Simulation summary

RPBE on rescaled r2SCAN geometries predicts that Br trapped at a vacancy of Ta in TaC [Fm-3m] (Br next to 5 Ta and 9 C, host C displaced off the lattice sites, including the vacancy's formation, Br taken from Br2 gas, removed Ta referred to the pure element) (remark: not checked against measurements) has a solution energy E_sol excluding zero-point energy of 8.98 eV and an energy of solution corrected for zero-point vibrations using r2SCAN frequencies of 9.02 eV.

binary-encounter-Bethe (BEB) theory on G0W0 levels//ωB97X-D3(BJ) predicts that gaseous Ir(Me-amd)2 (name: bis(N,N'-dimethylacetamidinato)iridium) (remark: not checked against measurements) has a peak electron-impact total ionization cross section (TICS) of 43.4 Å² and a position of the maximum in the electron ionisation cross-section of 70 eV.

HISS predicts that interstitial O near the interface of amorphous HfO2 on monolayer MoS2 (0.2 Å into the monolayer MoS2 from interface 2, bonded to 1 Hf + 1 S at charge 0, bonded to 1 H + 2 Hf at charge -2) (remark: one site in one model; the defect moves or rebonds away from this site; its depth differs with its charge; the same calculation in HSE06 missed its lab check) has a CTL (0/-2) referenced to the VBM of single-layer MoS2 of 2.05 eV.

PBE0-D3(BJ) on r2SCAN+rVV10 geometries gives one triplet O2 molecule in amorphous Hf2Si2O5N2 (at one cell's lowest site, centred 2.46 Å from the nearest atom of the undisturbed glass, closest contact O to O 2.52 Å) (remark: not checked against measurements; a learned potential made the glass; the search can miss sites where the gas takes an electron or reacts) a dissolution energy (referenced to the free gas, negative if favorable) of 0.90 eV.

PBEsol ΔSCF on r2SCAN+rVV10 geometries gives a Cl atom (bonded to Ta, and to Ga of the surface; one of 4 alike) of intact adsorbed TaCl5 on bare GaN (10-10) substrate (surface coverage 1.01 nm⁻²) (remark: not checked against measurements; partly dissociated, with a bond stretched by over 18%) a Cl 2p3/2 CLS relative to gas-phase TaCl5 (Cl bonded to Ta, averaged over 5 atoms) of -1.86 eV.

CCSD(T)//ωB97X-D3(BJ) predicts that the protolytic elimination of HCl from SiH2ClNH2 + NH3 to form SiH2(NH2)2 in the gas phase has a ΔHr(T = 298 K) of 41.6 kJ mol⁻¹.

rev-vdW-DF2 gives CH3N(C)CHCH(O)N(CH2)CH3 adsorbed on Co(0001) (remark: this method missed its lab check) an energy of formation from CH4(g), NH3(g), H2O(g) and H2(g) of 6.88 eV.

HSE06 (partly with r2SCAN force constants) + T-matrix and Boltzmann transport gives Co on B's site in BN [F-43m] (neutral, 2 unpaired electrons, 1e20 defects/cm³) (remark: the same calculation in r2SCAN missed its lab check; leaves out scattering by the defect's spin or reorientation; rough, as its electronic state depends on the k-points; the force constants are rough) a mean inverse phonon lifetime at 3 THz from defect-induced force-constant changes alone of 1.7 ns⁻¹, a mean inverse phonon lifetime at 4 THz from defect-induced force-constant changes alone of 6.9 ns⁻¹, a mean inverse phonon lifetime at 6 THz from defect-induced force-constant changes alone of 100 ns⁻¹, a mean inverse phonon lifetime at 8 THz from defect-induced force-constant changes alone of 360 ns⁻¹, a mean inverse phonon lifetime at 12 THz from defect-induced force-constant changes alone of 200 ns⁻¹ and a mean inverse phonon lifetime at 16 THz from defect-induced force-constant changes alone of 130 ns⁻¹.

r2SCAN predicts that a free-standing 2.86 nm thick (001) film of Ru2Al3 [I4/mmm] (20 atomic layers, both faces Al-terminated and cut 1.26 Å above the next Ru layer) has a relaxed interlayer spacing d_1,2 (layers numbered from the top) of 1.161 Å, a relaxed interlayer spacing d_2,3 (layers numbered from the top) of 1.558 Å and a relaxed interlayer spacing d_3,4 (layers numbered from the top) of 1.487 Å.

HSE06 predicts that Ta on Hf's site next to Zr on Hf's site in monoclinic HfO2 [P21/c] (charge -1, spin 1, about C1 symmetry, nucleus: O with 2 Hf at 2.00 to 2.08 Å and 1 Ta at 2.12 Å, 2.12 Å from the atom with the most spin) has a ¹⁷O HFC principal value Aii (lowest in magnitude) of 0.06 MHz, an oxygen-17 hyperfine interaction tensor eigenvalue with the middle absolute value of 3.80 MHz, a ¹⁷O HFC principal value Aii (greatest in magnitude) of 6.62 MHz and a core-polarisation term of the isotropic ¹⁷O HFCC of 0.96 MHz.

LDA predicts that polar orthorhombic (Pca21) Hf0.5Zr0.5O2 with Sn on 6.25% of the cation sites (clamped to the polar phase's (111) plane at 0% biaxial strain, in its own lowest orientation, one quasi-random Hf15Zr15Sn2O64 cell) (remark: not checked against measurements) has a shortest lattice parameter of the pseudocubic cell of 4.994 Å, an intermediate pseudocubic lattice parameter of 5.014 Å and a longest pseudocubic lattice parameter of 5.202 Å.

HSE06 on r2SCAN geometries gives Bi-doped β-Ga2O3 (C2/m, 8.33% of Ga sites substituted, 3.2×10²¹ cm⁻³) (periodically repeated neutral dopants, site with 6 O neighbors, r2SCAN lattice constants of the pristine host, no SOC) (remark: not checked against measurements; one dopant per cell can't show mixed charge states) a host-band free-carrier density normalised to the dopant density of 0.00.

HSE06 gives the Ge–Sr complex (Ge(Zr)–Sr(Zr)) in monoclinic zirconium dioxide (lowest-energy structure taken separately for each charge) (remark: the pair may not be bound; not checked against measurements) a lowest diagonal component of the elastic dipole tensor in its principal axes, for charge state -4 and a Fermi level at the valence band edge (positive if it swells the crystal) of 17.2 eV, a middle eigenvalue of the elastic dipole tensor, charge state -4, EF at the valence band maximum (positive for lattice expansion) of 30.3 eV and an elastic dipole tensor, max. principal value (q = -4, EF at VBM, > 0 for expansion) of 43.3 eV.

r2SCAN gives an O vacancy with added H near the Al2O3/GaN(0001) interface (Ga-face (0001) GaN/a-Al2O3 interface 1, 1.1 Å into the Al2O3) (remark: one site in one model; includes a wider rearrangement of the stack; a lower structure may be missing; the passivant doesn't stay bonded at the defect; not checked against measurements) an Eb(H) at constant q = +2 (vs. free H atom, Eb > 0 means bound) of 1.37 eV and a binding energy relative to an isolated H atom (positive if bound) with the Fermi level at the valence band maximum of GaN of 3.06 eV.

HSE06 predicts that C on O's site next to interstitial H in α-Al2O3 [R-3c] (net spin 1 μB at charge 0 and 0 μB at charge -1) (remark: such values missed their lab check) has a relaxation energy in charge state 0, from the equilibrium geometry of charge state -1 of 1.48 eV, a S (q = 0, from the q = -1 geometry) of 19, a 1D effective phonon energy ħΩ, charge 0, 0/-1 CCD of 69 meV, a relaxation energy in charge state -1, from the equilibrium geometry of charge state 0 of 1.65 eV, a S (q = -1, from the q = 0 geometry) of 21 and a 1D effective phonon energy ħΩ, charge -1, 0/-1 CCD of 73 meV.

r2SCAN with semicore states predicts that an O atom (bonded to 2 In and 2 Ga at 1.95 to 2.28 Å) in amorphous In-Ga-O with In:Ga = 1:1 (defect-free, melt-quenched sample 5) (remark: such values missed their lab check; a learned potential made the glass) has an oxygen-17 quadrupolar coupling C_Q of 1.91 MHz.